Simulation summary

AuEuIn4 (Cmcm) by r²SCAN => absorption of a small sphere in water (400 to 700 nm) 13 μm²/μm³, absorption of a small sphere in water (700 to 1350 nm) 3.4 μm²/μm³
AuBa2Pd3Sb4 (P-4m2) by r2SCAN+rVV10 => absorption of a small sphere in water (400 to 700 nm) 24 μm²/μm³, absorption of a small sphere in water (700 to 1350 nm) 8.6 μm²/μm³
Sc6IrAs2 (P-62m) by r²SCAN => absorption of a small sphere in water (400 to 700 nm) 17 μm²/μm³, absorption of a small sphere in water (700 to 1350 nm) 5.6 μm²/μm³
AgCa2In5 (Cmcm) by r²SCAN => absorption of a small sphere in water (400 to 700 nm) 12 μm²/μm³, absorption of a small sphere in water (700 to 1350 nm) 3.6 μm²/μm³
InMgSn2 (P4/mmm) by r²SCAN => absorption of a small sphere in water (400 to 700 nm) 5.5 μm²/μm³, absorption of a small sphere in water (700 to 1350 nm) 1.4 μm²/μm³
Fe6GaGe (P4/mmm) by r²SCAN => absorption of a small sphere in water (400 to 700 nm) 16 μm²/μm³, absorption of a small sphere in water (700 to 1350 nm) 6.9 μm²/μm³
Au2Ge4Pt2Sr3 (Immm) by r²SCAN => absorption of a small sphere in water (400 to 700 nm) 24 μm²/μm³, absorption of a small sphere in water (700 to 1350 nm) 10 μm²/μm³
Y5Ir4In (P4/mmm) by r²SCAN => absorption of a small sphere in water (400 to 700 nm) 22 μm²/μm³, absorption of a small sphere in water (700 to 1350 nm) 5.3 μm²/μm³
Au2BaSi2 (I4/mmm) by r²SCAN => absorption of a small sphere in water (400 to 700 nm) 18 μm²/μm³, absorption of a small sphere in water (700 to 1350 nm) 8.2 μm²/μm³
Cu2GeNb (P4/mmm) by r²SCAN => absorption of a small sphere in water (400 to 700 nm) 10 μm²/μm³, absorption of a small sphere in water (700 to 1350 nm) 6.3 μm²/μm³
AgAl2Pr (R-3m) by r²SCAN => absorption of a small sphere in water (400 to 700 nm) 13 μm²/μm³, absorption of a small sphere in water (700 to 1350 nm) 6.0 μm²/μm³
GeLa6Zn (I4/mmm) by r²SCAN => absorption of a small sphere in water (400 to 700 nm) 15 μm²/μm³, absorption of a small sphere in water (700 to 1350 nm) 3.4 μm²/μm³
LaNb2Ru2 (I4/mmm) by r²SCAN => absorption of a small sphere in water (400 to 700 nm) 9.8 μm²/μm³, absorption of a small sphere in water (700 to 1350 nm) 5.0 μm²/μm³
Sc3Ir (Pnma) by r²SCAN => absorption of a small sphere in water (400 to 700 nm) 16 μm²/μm³, absorption of a small sphere in water (700 to 1350 nm) 6.1 μm²/μm³
Ge4Ni3Y2 (Cmce) by r²SCAN => absorption of a small sphere in water (400 to 700 nm) 16 μm²/μm³, absorption of a small sphere in water (700 to 1350 nm) 5.2 μm²/μm³
PoTb (Fm-3m) by r2SCAN+rVV10 => absorption of a small sphere in water (400 to 700 nm) 21 μm²/μm³, absorption of a small sphere in water (700 to 1350 nm) 17 μm²/μm³
CaMgY2 (P4mm) by r²SCAN => absorption of a small sphere in water (400 to 700 nm) 26 μm²/μm³, absorption of a small sphere in water (700 to 1350 nm) 6.9 μm²/μm³
BaLaSn (I4/mmm) by r²SCAN => absorption of a small sphere in water (400 to 700 nm) 20 μm²/μm³, absorption of a small sphere in water (700 to 1350 nm) 7.9 μm²/μm³
Ir5TaW4 (P4/mmm) by r²SCAN => absorption of a small sphere in water (400 to 700 nm) 8.6 μm²/μm³, absorption of a small sphere in water (700 to 1350 nm) 5.4 μm²/μm³
CuPdSe3 (P2_1/m) by r²SCAN => absorption of a small sphere in water (400 to 700 nm) 23 μm²/μm³, absorption of a small sphere in water (700 to 1350 nm) 4.7 μm²/μm³
Ag4Ba5Zn (P4/mmm) by r²SCAN => absorption of a small sphere in water (400 to 700 nm) 23 μm²/μm³, absorption of a small sphere in water (700 to 1350 nm) 16 μm²/μm³
Y4InC2Bi (P-6m2) by r²SCAN => absorption of a small sphere in water (400 to 700 nm) 24 μm²/μm³, absorption of a small sphere in water (700 to 1350 nm) 6.5 μm²/μm³
Au3In4RhSr2 (P-4m2) by r²SCAN => absorption of a small sphere in water (400 to 700 nm) 27 μm²/μm³, absorption of a small sphere in water (700 to 1350 nm) 4.8 μm²/μm³
CuGa4Pt (P4/mmm) by r²SCAN => absorption of a small sphere in water (400 to 700 nm) 16 μm²/μm³, absorption of a small sphere in water (700 to 1350 nm) 2.5 μm²/μm³
CoGeTi4 (P4/mcc) by r²SCAN => absorption of a small sphere in water (400 to 700 nm) 12 μm²/μm³, absorption of a small sphere in water (700 to 1350 nm) 5.0 μm²/μm³
MoRu4Ga3 (I4/mmm) by r²SCAN => absorption of a small sphere in water (400 to 700 nm) 7.3 μm²/μm³, absorption of a small sphere in water (700 to 1350 nm) 2.8 μm²/μm³
Sc2Pt2GaGe3 (Cm) by r²SCAN => absorption of a small sphere in water (400 to 700 nm) 12 μm²/μm³, absorption of a small sphere in water (700 to 1350 nm) 4.8 μm²/μm³
Au11CaGe (C2/m) by r²SCAN => absorption of a small sphere in water (400 to 700 nm) 24 μm²/μm³, absorption of a small sphere in water (700 to 1350 nm) 3.5 μm²/μm³
Cr3CsF9 (P6/mmm) by r2SCAN+U => absorption of a small sphere in water (400 to 700 nm) 0.96 μm²/μm³, absorption of a small sphere in water (700 to 1350 nm) 22 μm²/μm³
C2Nb4SnTe (P-6m2) by r²SCAN => absorption of a small sphere in water (400 to 700 nm) 16 μm²/μm³, absorption of a small sphere in water (700 to 1350 nm) 4.6 μm²/μm³
ordered Cs0.5Li0.5Te (I-42d) by r2SCAN+rVV10 => absorption of a small sphere in water (400 to 700 nm) 8.6 μm²/μm³, absorption of a small sphere in water (700 to 1350 nm) 26 μm²/μm³
LaCu2Ag (Cmcm) by r²SCAN => absorption of a small sphere in water (400 to 700 nm) 25 μm²/μm³, absorption of a small sphere in water (700 to 1350 nm) 4.6 μm²/μm³